| Compound | Space group | System | Method | Result |
|---|---|---|---|---|
| GeSi2 | P-3m1 | -1.5% biaxial strain in the (0001) plane | PET-OMat-S (machine-learned potential) | volume 20.9 Å3/atom |
| AgInZr | No. 194 | - | HSE06 | stiffness matrix element C33 150.4 GPa; stiffness matrix element C44 47.77 GPa; isotropic Poisson ratio (VRH) 0.273; longitudinal sound speed in the polycrystalline material 4.538 km/s; S-wave velocity of the polycrystalline material 2.538 km/s; Debye temperature (elastic) 307.1 K |